Computed values

DFT (r2SCAN) gives Ru5PtGa6 intermetallic (space group Immm) an elastic constant (C44) of 107 GPa, an elastic constant (C55) of 100 GPa and an elastic constant (C66) of 103 GPa.
DFT (r2SCAN) predicts that Pd3AgAu4 intermetallic (space group I4/mmm) has a plasma frequency of 5.23 eV, a rms Fermi velocity of 7.57 ×10⁵ m/s, a resistivity times mean free path of 14.9 ×10⁻¹⁶ Ω m², a lowest plasma frequency of 4.77 eV, a highest plasma frequency of 5.45 eV and a resistivity times mean free path along best axis of 13.5 ×10⁻¹⁶ Ω m².